Simulation summary

r2SCAN+rVV10 with HSE06 band edges predicts that P63/mmc AgCoO2(0001) on R-3m MgB9N(0001) has a valence offset (film less substrate) of -0.846 eV and a conduction offset (film less substrate) of -0.404 eV. r2SCAN+rVV10 gives Pt(111) on top of SrCaSn(001) a shortest distance across of 2.61 Å and an interface dipole of 3.06 eV. r2SCAN+rVV10 predicts that LaRh2(110) on top of HfGeTe4(010) (remark: this method failed a lab check: work of separation) has a work of separation of 1.66 J/m². r2SCAN+rVV10 predicts that the CdCl2/HfSe2 vdW heterojunction has a binding energy of 10.8 meV/Å², a spacing of 3.42 Å and an interface dipole of -0.0606 eV. r²SCAN gives Rh in Cu at 600 K a free energy of segregation to grain boundaries of -0.129 eV, a segregation energy at the deepest site of -0.247 eV and a volume added per dissolved atom of 2.98 Å³. r2SCAN+rVV10 gives Nb3B4(001) on top of SnSe(100) [Pnma] (remark: this method failed a lab check: work of separation) a work of separation of 2.05 J/m². r2SCAN+rVV10 gives Na(100) on top of InTe(100) a work of separation of 0.777 J/m², a shortest distance across of 2.94 Å and a contact potential of -1.77 eV. r2SCAN+rVV10 predicts that NaBr(100) on top of Ca2SiO4(100) has a work of separation of 0.682 J/m², a shortest distance across of 2.31 Å and an interface dipole of 1.42 eV. r²SCAN gives a (111) slab of NaCdAlF6 (Pnma, no. 62) a surface energy of 0.61 J/m2. r2SCAN+rVV10 predicts that ZrH2(101) on top of ScAl3C3(0001), coincidence cell 2 (remark: this method failed a lab check: work of separation) has a work of separation of 1.46 J/m². r2SCAN+rVV10 gives TiIr3(100) on top of TiN(100) a work of separation of 2.86 J/m², a shortest distance across of 2.25 Å and a contact potential of 2.32 eV. r2SCAN+rVV10 predicts that TaIrTe4(001) on top of Cu(100), coincidence cell 3 has a work of separation of 1.09 J/m², a shortest distance across of 2.46 Å and a contact potential of -0.0902 eV. r2SCAN+rVV10 with HSE06 band edges gives TiPtGe(110) on top of GaAs(110) a valence offset (film less substrate) of 0.687 eV and a conduction offset (film less substrate) of 0.885 eV. r2SCAN+rVV10 with HSE06 band edges gives CaZrO3(100) on top of BP(110) a valence offset (film less substrate) of -3.47 eV and a conduction offset (film less substrate) of 0.212 eV. r2SCAN+rVV10 predicts that Ba2ZrO4(001) on top of CdSnAs2(100) has a work of separation of 0.397 J/m², a shortest distance across of 1.89 Å and an interface dipole of -3.39 eV. r2SCAN+rVV10 predicts that hexagonal YSi2(10-10) on top of BAs(110) has a shortest distance across of 1.95 Å and an interface dipole of -0.218 eV.